Calculated properties

According to r2SCAN+U+rVV10, Br6MnTl4 in Im-3m, No. 229 has a volume per atom of 36 Å^3/atom.
According to r2SCAN+rVV10, AlSiTe4Tl in I222, No. 23 has a net magnetization of 0.0 μ_B/atom.
At the a test of r2SCAN+U's magnetic order (no splitting calculated) level, CrCuO2 in R-3m, No. 166 shows a mean altermagnetic spin-splitting energy calculated with the HSE06 hybrid functional of 0.000 eV.
At the r²SCAN level, Be2O8P2Sr in P-3, No. 147 shows a net magnetization of 0.0 μ_B/atom.
At the r²SCAN level, AsCa2Rh3 in R-3m, No. 166 shows a volume per atom of 18 Å^3/atom.
According to HSE, AsB2BiO6 in C2, No. 5 has a ΔE_f of -1.8 eV atom⁻¹.
At the GGA-PBE level, LaMnO4 in I41/a shows a volume per atom of 14 Å^3/atom.
At the r2SCAN+rVV10 level, Cs2AgCl4 in I4/mmm shows a net magnetization of 0.0 μ_B/atom.
According to r2SCAN+rVV10, Co3CrH4O8 in P-1, No. 2 has a net magnetization of 0.0 μ_B/atom.
At the r²SCAN level, double perovskite Ba2BiLuO6 shows a net magnetization of 0.0 μ_B/atom.
At the GGA-PBE level, wurtz-stannite Cu2MgS4Si shows a ΔE_f of -0.7 eV atom⁻¹.
According to HSEsol, ordered Sr0.25Ca0.75S in Cmmm, No. 65 has a calculated smallest direct band-gap energy E_g,dir of 3.22 eV, a ρ of 2.96 g cm⁻³ and an energy relative to the most stable decomposition products of 14 meV per atom.
According to r²SCAN, LuMn2Te5 in P4/nmm, No. 129 has a ΔE_f of -0.8 eV atom⁻¹.
According to r2SCAN+U+rVV10, Cl5CoTc in C2/m, No. 12 has a largest site-resolved magnetic moment of 2.64 μ_B, a saturation magnetisation μ_0M_s of 0.00 T and an E(lowest non-FM order) − E(FM) of -13 meV per magnetic atom.
According to GGA-PBE, Al4Ho in Imma, No. 74 (remark: 4f moments left out) has a net magnetization of 0.0 μ_B/atom.
According to r2SCAN+U, F6NiPd2 in P312, No. 149 has a largest site-resolved magnetic moment of 1.73 μ_B, a saturation magnetisation μ_0M_s of 0.20 T and an E(lowest non-FM order) − E(FM) of -74 meV per magnetic atom.
At the r²SCAN level, LiN2V in R-3m, No. 166 shows a ΔE_f of -0.9 eV atom⁻¹.
According to HSEsol, K2HgSnTe4 in I-42m has a volume per atom of 33 Å^3/atom.
At the diffusion Monte Carlo on cohesion (with LDA's fixed nodes) level, P4Se3 in R3, No. 146 shows an atomisation energy per atom calculated with diffusion QMC of 3.02 eV atom⁻¹.
At the r2SCAN+U+rVV10 level, F3W in Pnma, No. 62 shows a volume per atom of 14 Å^3/atom.
At the PET-OMAD, anharmonic (SCPH), on a structure that the potential relaxed and DFT didn't level, BaLi2Se4Si in Ama2, No. 40 (temperature: 300) shows a lowest static phonon frequency in the supercell at 300 K (SCPH, machine-learned potential) of 27 cm^-1, a lowest static phonon frequency among unit-cell-doubling modes at 300 K from SCPH using a machine-learning interatomic potential of 28 cm^-1, a lattice anharmonicity σ for thermal plus zero-point displacements at 300 K by SCPH with a machine-learning force field of 0.24, a F_vib(300 K, SCPH, MLIP) of -19.4 meV per atom, a temperature above which the structure is dynamically stable by SCPH with a machine-learning interatomic potential of 0.0 K and a degree of anharmonicity σ at 300 K from SCPH with a machine-learning interatomic potential, neglecting zero-point vibrations of 0.23.
At the r²SCAN level, CdCsCuSe2 in I-4m2, No. 119 shows a ρ of 5.66 g cm⁻³, an energy relative to the most stable decomposition products of 46 meV per atom and a cohesive energy (E_coh) of 2.95 eV atom⁻¹.
According to r²SCAN, N3VZn2 in Cmc21, No. 36 has a ρ of 5.40 g cm⁻³, an energy relative to the most stable decomposition products of -125 meV per atom and a cohesive energy (E_coh) of 4.26 eV atom⁻¹.
At the r²SCAN level, Li4Pd in I4/m, No. 87 shows a ΔE_f of -0.2 eV atom⁻¹.